formula & case & functional & remark & ⟨Z*aa⟩ of Ca [e] & mean Born charge of calcium in the b direction [e] & mean cc component of the Born effective charge tensor of Ca [e] & ⟨Z*aa⟩ of Zr [e] & mean Born charge of zirconium in the b direction [e] & mean cc component of the Born effective charge tensor of Zr [e] \\
\hline
CaZrO3 crystallized in a perovskite lattice & P-1 film in (110) orientation, strained 0% along both in-plane directions, a ≤ b in the pseudocubic basis & PBEsol on r2SCAN+rVV10 geometries & not checked against measurements & 2.35 & 2.45 & 2.45 & 5.74 & 5.85 & 5.85 \\